MeCp adsorbed on Ir(100) by RPBE//rev-vdW-DF2 (remark: the same calculation in rev-vdW-DF2 missed its lab check) -> formation energy relative to CH₄(g) and H₂(g) 5.59 eV
reaction AlH2(N(CH3)2)* → AlH(N(CH3)2)* + H* on Al/Cu-terminated θ-CuAl2(101) by harmonic transition-state theory on RPBE//rev-vdW-DF2 -> log10(kf/s⁻¹) at 200 °C 9.9, log10(kf/s⁻¹) at 300 °C 10.5, log10(kf/s⁻¹) at 400 °C 10.9, log10 of the site-normalized backward rate constant in s⁻¹ at unit coverages, 300 °C 9.8, log10 of the probability of reaction per surface impingement from the gas at 300 °C 0.0
reaction Pt(CH3)3(Cp)* → Pt(cyclo[CCHCHCHCH])(CH3)3* + H* on Pt(111) by RPBE//rev-vdW-DF2 (remark: the barrier may be too low, as DFT didn't follow the whole path) -> transition-state energy referenced to the vapor-phase reactant 0.82 eV
clean Ta(110), C atom (in C2H6N; bonded to 3 H and N; one of 2 alike) of the adsorbed product of the step Ti(NMe2)4 → Ti(NMe2)3* + NMe2*, at a coverage of 0.81/nm² by r²SCAN ΔSCF on r²SCAN+rVV10 geometries (remark: its lab check passed, but had no case like this; the product may have lower forms) -> C 1s BE (vs. EF, one-point calibration to experiment) 285.48 eV
ligand redistribution RuHCl₃(g) + BH₃(g) → RuH₂Cl₂(g) + BH₂Cl(g) by PW6B95-D3(BJ)//ωB97X-D3(BJ) (remark: not checked against measurements; a ground state's spin is unsure) -> heat of reaction ΔH at 298 K -91.2 kJ/mol
•As≡Ga3 dangling bond with an added H, near the interface of HfO₂ on GaAs(110), depth 1.1 Å in GaAs, interface 2 = lower (110) GaAs face meeting HfO₂ by r2SCAN meta-GGA (remark: one site in one model; one charge is only metastable; a lower structure may be missing; a nearby site is lower; a lower state of another sort isn't counted; includes a wider rearrangement of the stack; its depth differs with its charge; the same calculation in HSE06 missed its lab check) -> Et − Ev (0/-2), GaAs 1.14 eV
bare AlN(10-10), C atom (bonded to H and 2 C, and to N of the surface) of intact adsorbed Ru(EtCp)2, coverage 0.59 per nm² by r²SCAN on r²SCAN+rVV10 geometries (remark: partly dissociated, with a bond stretched by over 18%) -> atoms-in-molecules (AIM) charge on C in the ground state 0.36 e, Q_Bader of C (final state, incl. core-hole charge) -0.72 e, Bader electrons gained by the adsorbate upon core-hole creation (overestimates the charge transfer) 0.66
cluster of 4 tungsten atoms on hydroxylated monoclinic HfO₂(-111) with 2.3 terminal OH per nm² and 2.3 bridging OH per nm², lowest-energy isomer identified, without surface reaction by DFT (PBEsol) (remark: the same calculation in r2SCAN+rVV10 missed its lab check; rests on an intact structure that is metastable against reacting with the surface; a cluster reacted with the surface in this method) -> binding energy per atom relative to isolated adatoms (positive = bound) 2.79 eV, per-atom energy with the bulk metal as zero 3.46 eV, energy released per atom on forming the adsorbed cluster from free gas-phase atoms (positive if exothermic) 5.68 eV
zircon-type HfO₄Si, La-Y pair (La_Hf–Y_Hf), charge 0, spin 1, about C1 symmetry, nucleus: La with 8 O at 2.29 to 2.48 Å, part of the defect, 4.84 Å from the atom with the most spin by DD-PBE0 on HSE06 geometries (remark: the defect's images may have set the spin's place) -> spin-up minus spin-down electron count in the atom's Voronoi cell 0.017 electrons
dissociation of adsorbed SiBr₃CH₃ into adsorbed SiBr₂CH₃ and adsorbed Br on the Si-terminated (021) surface of ZrSi₂ (c < a < b setting) by harmonic transition-state theory on r²SCAN+rVV10//rev-vdW-DF2 (remark: the same calculation in rev-vdW-DF2 missed its lab check on barriers; the saddle is mainly another motion than the bond's breaking) -> log10(kf/s⁻¹) at 200 °C 9.9, log10(kf/s⁻¹) at 300 °C 10.3, log10(kf/s⁻¹) at 400 °C 10.6, log10 of the site-normalized backward rate constant in s⁻¹ at unit coverages, 300 °C -6.0, log10 of the probability of reaction per surface impingement from the gas at 300 °C -2.5
H₂ adsorbed on Mo(321) with an I precoverage of 6.3 nm⁻², 1.11 nm² surface supercell by optB88-vdW//rev-vdW-DF2 (remark: a rough estimate, and no saddle) -> E_pen through the adlayer (relative to the gas phase) 0.43 eV
step SiH₃Cl* → SiH₃* + Cl* on O-precovered CsCl-type RuSi(110) (Ru/Si termination, 13.4 O nm⁻²), 0.97 nm² surface supercell by rev-vdW-DF2 (remark: this method missed its lab check on clean surfaces' barriers; the surface itself rearranges; the layer rearranges into a lower form than its reference; it may split as it lands; the layer has a lower arrangement that the search missed; the barrier may be too high, as the path starts above the reactants' lowest state; counts from the reactant's rearranged layer; the top may be too high, as its layer is in a higher form than the reactant's; may include a further rebuilding of the surface) -> activation energy from the adsorbed reactant 2.56 eV
an As dangling bond (backed by one Al, one Ga and one In) near the interface of Al2O3 on As-terminated In0.5Ga0.5As(001), 1.1 Å into the In0.5Ga0.5As from interface 1, the upper As-terminated (001) face of In0.5Ga0.5As against Al2O3, total charge 0, reaction: As• + H2 → As-H + H by r2SCAN meta-GGA (remark: one path at one site in one model; not checked against measurements) -> reaction energy from isolated reactants to isolated products 1.83 eV
Ga-Zn-O in the amorphous phase (Ga:Zn at. ratio 2:1), O atom (bonded to 3 Ga; 2.39 Å from the defect) at an O vacancy holding one H (charge +1; as H on metal; the missing O was bonded to 2 Ga and 2 Zn; nearest metals Zn at 1.9 Å, Ga at 1.9 Å, Zn at 2.4 Å, Ga at 2.4 Å and Zn at 3.4 Å) by LAK on r²SCAN geometries (remark: such values missed their lab check; a learned potential made the glass) -> ¹⁷O quadrupole coupling C_Q (eQV_zz/h) 4.14 MHz
amorphous indium gallium zinc oxide with an atomic ratio of In:Ga:Zn = 10:1:1, O atom (bonded to 4 In; 3.87 Å from the defect) at an O vacancy holding one H (charge -1; as H on metal; the missing O was bonded to 4 In; nearest metals In at 2.0 Å, In at 2.5 Å, In at 2.5 Å, Ga at 2.7 Å and In at 3.2 Å) by r2SCAN meta-GGA (remark: such values missed their lab check; a learned potential made the glass; it may ionize in a larger cell; metals trap two of the electrons, and in HSE06 such forms are almost never as stable as charge +1; includes a lasting rearrangement of the glass) -> ¹⁷O quadrupole coupling C_Q (eQV_zz/h) -3.84 MHz, EFG tensor asymmetry 0.67
*RhH(CO)₄ → *Rh(CO)₄ + *H on CO*-precovered Rh(111), 6.0 CO* nm⁻², 1.01 nm² surface supercell by optB88-vdW//rev-vdW-DF2 (remark: the same calculation in rev-vdW-DF2 missed its lab check on clean surfaces' barriers; a ligand is bound by another atom than usual; an adsorbed state may be short-lived; it may split as it lands; the layer rearranges into a higher form than its reference, and a lower one may exist) -> activation energy from the adsorbed reactant 0.22 eV